First-principles data

crystal & method & remark & result \\
\hline
film of monoclinic As$_2$Te$_3$ (100) on tetragonal BaHfN$_2$ (001) & r²SCAN+rVV10 & - & ideal work of separation 0.51 J m⁻²; shortest interfacial contact distance 2.04 Å; interface dipole barrier 2.24 eV \\
tetragonal InGaAs$_2$ (100) [zincblende (110)]/cubic CuI (110) interface & r²SCAN+rVV10 with HSE06 band edges & not checked against measurements & valence band lineup (film measured from the substrate) 0.40 eV; conduction band lineup (film measured from the substrate) -1.60 eV \\